First-principles data

[r²SCAN ΔSCF on r²SCAN+rVV10 geometries] (-111)-oriented monoclinic HfO2 after surface hydroxylation (2.3 × 10¹⁴ terminal and 2.3 × 10¹⁴ bridging OH groups/cm²), V atom (in C6H14O3V; bonded to 3 O, and to 2 O of the surface) of the adsorbed product of the step O-H* + VO(OiPr)3 → O-VO(OiPr)2* + iPrOH, coverage 0.76 per nm² (remark: not checked against measurements; the product may have lower forms; less sure for a transition metal in a compound): initial-state part of the V 2p3/2 shift (relative to V bonded to 4 O in gaseous VO(OiPr)3) = 0.87 eV
[r²SCAN ΔSCF on r²SCAN+rVV10 geometries] hydroxylated α-Al2O3(0001) surface with 15.3 bridging OH groups per nm², V atom (in C6H14O3V; bonded to 3 O, and to O of the surface) of the adsorbed product of the step O-H* + VO(OiPr)3 → O-VO(OiPr)2* + iPrOH, coverage 0.73 per nm² (remark: not checked against measurements; the product may have lower forms; less sure for a transition metal in a compound): initial-state part of the V 2p3/2 shift (relative to V bonded to 4 O in gaseous VO(OiPr)3) = -0.03 eV